Simulation summary

Q: What does HSE06 on r2SCAN geometries give for a Ga atom (bonded to 4 O; 2.61 Å from the defect) at interstitial H (charge -1; as a hydroxyl; nearest metals Ga at 2.4 Å, Zn at 2.5 Å, Ga at 2.6 Å, Zn at 2.6 Å and Zn at 3.0 Å) in low-density a-InGaZnO<sub>4</sub> (ρ = 5.24 g/cm³) (remark: such values missed their lab check; a learned potential made the glass; metals trap two of the electrons, and in HSE06 such forms are almost never as stable as charge +1; includes a lasting rearrangement of the glass)?
A: The ⁷¹Ga C_Q is 20.2 MHz.